## SrBaAs4F16 (#12)
r2SCAN+D3(BJ) results
remark: doubtful: the cell and its end members may not have kept one structure
mixing enthalpy with respect to C2/m BaAs2F8 and C2/m SrAs2F8: 8.635 meV per atom